Computed values

Crystal; Space group; Case; Functional; Remark; E_form [eV]
ordered Ga0.8Al0.2As; No. 44; neutral Ga_As (next to 4 Ga), 30-atom host supercell, chemical potentials taken from the elemental phases; TPSS; doubtful: it includes the strain energy of another functional's geometry; 2.0
TiWN; P3m1; neutral Ti vacancy, 27-atom cell, from the pure elements; MACE-MPA-0 (machine-learned potential); -; 3.0
LiHg3; P63/mmc; neutral B interstitial, under +1.2% of biaxial strain in the (0001) plane, 24-atom cell, Hg-rich; PBE+D3; doubtful: it includes the strain energy of another functional's geometry; 2.9
silver(II) oxide; No. 131; neutral H_i, 32-site supercell, μ_O at the O-rich limit; r2SCAN; doubtful: it includes the strain energy of another functional's geometry; -0.7
C1 Ge3; No. 156; neutral Vac_Ge (site 4 of 6), 32-site supercell, μ_Ge at the Ge-rich limit; PBEsol; doubtful; -0.5
C2 Ta1 Zr1; No. 123; neutral Vac_C (next to 2 Ta and 4 Zr), 32-atom host supercell, chemical potentials taken from the elemental phases; PET-OMat-S (machine-learned potential); -; 0.9
ordered BiSbSe1.5Te1.5; No. 8; neutral Vac_Te (site 3 of 3), 30-atom host supercell, chemical potentials taken from the elemental phases; PBE+D3(BJ); -; 1.8
face-centered cubic rhodium; -; neutral Rh_i, 27-atom host supercell, chemical potentials taken from the elemental phases; LAK; doubtful: it includes the strain energy of another functional's geometry; 10.1